When SrSb3 in C2/m is calculated with r²SCAN+rVV10, the enthalpy of formation is -0.61 eV atom⁻¹.
When Sc2MnIr3Si4 in P-4m2 is calculated with r²SCAN, the Sc 3d projected DOS at the Fermi level (states/eV per Sc atom) is 0.82, the Mn 3d projected DOS at the Fermi level (states/eV per Mn atom) is 0.54, the Ir 5d projected DOS at the Fermi level (states/eV per Ir atom) is 0.42 and the Si 3p projected DOS at the Fermi level (states/eV per Si atom) is 0.32.
When Fr2CdTe2 in Ibam is calculated with r²SCAN+rVV10, the occupation n_4d per Cd atom is 10, the VBM-referenced center of mass of the occupied Cd 4d partial DOS is -7.97 eV, the occupation n_5s per Te atom is 1.9, the VBM-referenced center of mass of the occupied Te 5s partial DOS is -9.79 eV, the occupation n_5p per Te atom is 5.2 and the VBM-referenced center of mass of the occupied Te 5p partial DOS is -0.96 eV.
We ran r²SCAN+rVV10 on CuMnSn2Te5 in Cmc2_1 and found that its magnitude of ms(Mn) with SOC is 3.85 Bohr magnetons and its total ms (with SOC) is 3.21 μB per formula unit.
When La10Ga3Te3 in P-62m is calculated with r²SCAN, the mean Bader atomic volume of lanthanum is 29.1 Å³, the mean Bader atomic volume of gallium is 35.7 Å³ and the mean Bader atomic volume of tellurium is 38.4 Å³.
When Na3Li2I3Br2 in I4/mmm is calculated with r²SCAN+rVV10, the average net Bader charge per Na atom is 0.87 e, the average net Bader charge per Li atom is 0.90 e, the average net Bader charge per I atom is -0.86 e and the average net Bader charge per Br atom is -0.91 e.
We ran r²SCAN on Mg9InGa2 in P4/mmm and found that its absorptive part of the interband relative permittivity at 3 eV is 7.5 and its absorptive part of the interband relative permittivity at 5 eV is 1.2.
When NaLi2AsSe4 in I-42m is calculated with r²SCAN+rVV10, the cell volume per atom is 23.8 A^3/atom.